Within r²SCAN+rVV10, Mo2GaC(0001) on a Si3Ge(112) [diamond structure (110)] substrate is found to have a minimum atom–atom distance between film and substrate of 2.46 Å and a dipole potential step across the interface of -0.0392 eV.
TaNi2(001) on a BaGeF6(11-20) substrate was studied in r²SCAN+rVV10, where its minimum atom–atom distance between film and substrate equals 2.11 Å and its dipole potential step across the interface equals 0.921 eV.
Within r²SCAN+rVV10, Th(100) on a BAs(110) substrate is found to have a minimum atom–atom distance between film and substrate of 2.69 Å and a dipole potential step across the interface of -1.35 eV.
Ta2C(0001) on a cubic ZnS(100) substrate, fit 2 was studied in r²SCAN+rVV10, where its minimum atom–atom distance between film and substrate equals 2.43 Å and its dipole potential step across the interface equals 1.26 eV.
Within r²SCAN+rVV10, AlB2(10-12) on a Cu2HgSiTe4(001) substrate is found to have a minimum atom–atom distance between film and substrate of 2.15 Å and a dipole potential step across the interface of -0.179 eV.
Within r²SCAN+rVV10, I4/mmm WSi2(101) on Cm B4C(010) is found to have a minimum atom–atom distance between film and substrate of 1.87 Å.
TaO2(100) on a ZnAl2O4(111) substrate was studied in r²SCAN+rVV10, where its minimum atom–atom distance between film and substrate equals 1.80 Å and its dipole potential step across the interface equals -0.129 eV.
ZnSe(100) on a Cu2ZnSnS4(100) substrate was studied in r²SCAN+rVV10, where its minimum atom–atom distance between film and substrate equals 2.34 Å.
Within r²SCAN+rVV10, Au(111) on a SrAu2O4(110) substrate is found to have a minimum atom–atom distance between film and substrate of 2.07 Å and a dipole potential step across the interface of -0.248 eV.
DyNiSb(100) on a Ba2BiSbO6(01-12) substrate, fit 3 was studied in r²SCAN+rVV10, where its minimum atom–atom distance between film and substrate equals 2.11 Å.
δ-NbN(100) on a BaMg2P2(0001) substrate was studied in r²SCAN+rVV10, where its minimum atom–atom distance between film and substrate equals 2.16 Å and its dipole potential step across the interface equals 0.315 eV.
BeTe(110) on a Si(100) substrate, fit 2 was studied in r²SCAN+rVV10, where its minimum atom–atom distance between film and substrate equals 2.19 Å.